When a neutral N monovacancy (site 3 of 6) in monoclinic Ga2AlN3 (Cm) (36-atom cell) is calculated with PBE (remark: doubtful: the moment doesn't fit the electron count, so bands are partly filled on this k-mesh), the net spin moment of the cell is 0.548 μB and the largest spin moment on one atom is 0.017 μB.

When a Cu-for-Mg substitution in tetragonal Be3MgO4 (I-42m) (1 in 8) is calculated with PBE, the net spin moment of the cell is 1 μB and the largest spin moment on one atom is 0.574 μB.

We ran HSE06 on a neutral P monovacancy (site 1 of 2) in monoclinic ordered InP0.6As0.4 (Cm) (30-atom cell) (remark: doubtful) and found that its net spin moment of the cell is 0.500 μB and its largest spin moment on one atom is 0.091 μB.

When a P-for-Si substitution (site 3 of 8) in rhombohedral Ge3Si4 (R3m) (4.17% P) is calculated with PBEsol (remark: doubtful), the net spin moment of the cell is 0.228 μB and the largest spin moment on one atom is 0.014 μB.

We ran r²SCAN on a neutral Zn monovacancy (site 3 of 3) in rhombohedral trizinc tellurate (R3) (40-atom cell) and found that its net spin moment of the cell is 2 μB and its largest spin moment on one atom is 0.147 μB.

We ran vdW-DF2 on As substituting for S (site 3 of 3) in Sn2S3Se (P3m1) (1 in 12) (remark: doubtful) and found that its net spin moment of the cell is 0.077 μB and its largest spin moment on one atom is 0.025 μB.

We ran vdW-DF-C09 on an As-for-Te substitution (site 3 of 3) in trigonal ordered GaTe0.75S0.25 (P3m1) (16.7% As) (remark: doubtful) and found that its net spin moment of the cell is 0.102 μB and its largest spin moment on one atom is 0.069 μB.

We ran PBEsol+U on a neutral vanadium antisite on the Mg site in orthorhombic NaMgVO4 (Cmcm) (28-atom cell) and found that its net spin moment of the cell is 2.998 μB and its largest spin moment on one atom is 2.476 μB.

When a neutral Ti interstitial in Pb2ZrTiO6 (Pm) (30-atom cell) is calculated with PBE (remark: doubtful: the moment doesn't fit the electron count, so bands are partly filled on this k-mesh), the net spin moment of the cell is 1.5 μB and the largest spin moment on one atom is 0.406 μB.

When a neutral Ti monovacancy in tausonite (strontium titanium trioxide) (35-atom cell) is calculated with r²SCAN (remark: doubtful), the net spin moment of the cell is 4 μB.

We ran HSEsol on a neutral O vacancy (6-fold site) in KNbO3 (Amm2) (30-atom cell) (remark: doubtful) and found that its net spin moment of the cell is 0.500 μB and its largest spin moment on one atom is 0.193 μB.

We ran PBE on P substituting for Se (site 2 of 5) in Cd3Mg3SSe5 (P3m1) (1 in 20) (remark: doubtful: the moment doesn't fit the electron count, so bands are partly filled on this k-mesh) and found that its net spin moment of the cell is 0.556 μB and its largest spin moment on one atom is 0.141 μB.